{"compound": "Lu6Ba4O13", "space_group": "Iba2, no. 45", "method": "DFT (r2SCAN)", "shear modulus [GPa]": 56, "elastic modulus [GPa]": 144}
{"compound": "Cu2BaGeSe4", "space_group": "P3121, no. 152", "method": "DFT (r2SCAN)", "volume [Å^3/atom]": 25.0}
{"compound": "NaSc6RhI12", "space_group": "R-3", "method": "r²SCAN+rVV10", "heat of formation [eV/atom]": -1.32}
{"compound": "(100) B2AsP surface", "space_group": "Pna21, no. 33", "method": "r²SCAN+rVV10", "γ_surf [J m-2]": 1.62}
{"compound": "Be6BN4", "space_group": "P-3m1", "method": "DFT (r2SCAN)", "B_0 [GPa]": 213}
{"compound": "HgW7F48", "space_group": "Pm", "method": "r²SCAN+rVV10", "heat of formation [eV/atom]": -2.63}
{"compound": "Pt7Ru8ReVSc15", "space_group": "R3m, no. 160", "method": "DFT (PBEsol)", "shear modulus [GPa]": 70, "elastic modulus [GPa]": 185}
{"compound": "TeO3", "space_group": "R-3c", "method": "DFT (r2SCAN)", "high-frequency dielectric constant ε_∞ (r2SCAN)": 4.54}
{"compound": "UMg2N3", "space_group": "C2/m, no. 12", "method": "DFT (r2SCAN)", "net magnetic moment μ [Bohr magnetons per atom]": 0.00}
{"compound": "NH4C2HO4N6", "space_group": "P21/c, no. 14", "method": "r²SCAN+rVV10", "calculated density [g cm⁻³]": 1.96, "energy relative to competing phases [meV/atom]": 509, "E_coh per atom [eV/atom]": 4.16}
{"compound": "germanium ditelluride", "space_group": "P63mc, no. 186", "method": "r²SCAN+D4", "net magnetic moment μ [Bohr magnetons per atom]": 0.00}
{"compound": "KNi3Si6", "space_group": "P-3m1", "method": "r²SCAN+rVV10", "volume [Å^3/atom]": 15.8}
{"compound": "Sc4Na2S5", "space_group": "P-3m1, no. 164", "method": "r²SCAN+rVV10", "calculated density [g cm⁻³]": 2.88, "energy relative to competing phases [meV/atom]": 24, "E_coh per atom [eV/atom]": 5.03, "total DOS at the Fermi energy [per eV per atom]": 0.40}
{"compound": "TaGaBa2O6", "space_group": "Fm-3m, no. 225", "method": "DFT (r2SCAN)", "hydrogenic donor ionization energy E_D [meV]": 74.8, "orbit radius of a donor electron in the hydrogenic model [Å]": 3.4, "total (electronic + ionic) dielectric constant ε_0 for screening of a point charge": 28.3}
{"compound": "(01-15) Th3SrN4 surface", "space_group": "R-3m, no. 166", "method": "DFT (r2SCAN)", "γ_surf [J m-2]": 1.14}
{"compound": "V4InB4", "space_group": "Pmmn", "method": "DFT (r2SCAN)", "calculated density [g cm⁻³]": 6.26, "energy relative to competing phases [meV/atom]": 98, "E_coh per atom [eV/atom]": 5.81, "total DOS at the Fermi energy [per eV per atom]": 0.42}
{"compound": "Ag3CdGa2Te6", "space_group": "Pm", "method": "OFR2", "volume [Å^3/atom]": 30.6}
{"compound": "Mo3W3Ge2Si10", "space_group": "P4mm, no. 99", "method": "DFT (r2SCAN)", "net magnetic moment μ [Bohr magnetons per atom]": 0.00}
{"compound": "Cs2Li2BeAl2As4", "space_group": "Ibam", "method": "r²SCAN+rVV10", "calculated density [g cm⁻³]": 4.23, "energy relative to competing phases [meV/atom]": 183, "E_coh per atom [eV/atom]": 3.11}
{"compound": "(0001) NaSiB surface", "space_group": "P63/mmc, no. 194", "method": "DFT (r2SCAN)", "E_vac − E_F [eV]": 1.94}
{"compound": "zinc-blende CdTe", "space_group": "F-43m", "method": "r²SCANh", "net magnetic moment μ [Bohr magnetons per atom]": 0.00}
{"compound": "(031) Ta2Hf2Y3LaN10 surface", "space_group": "Pm, no. 6", "method": "DFT (r2SCAN)", "remark": "may be polar", "γ_surf [J m-2]": 1.79}
{"compound": "Be3CdSe4", "space_group": "Pna21, no. 33", "method": "r²SCAN+rVV10", "volume [Å^3/atom]": 19.3}
{"compound": "(0001) TlAsO3 surface", "space_group": "R-3, no. 148", "method": "HSE06, as a correction to r²SCAN+rVV10", "IP (HSE06) [eV]": 5.34, "EA (HSE06) [eV]": 1.94}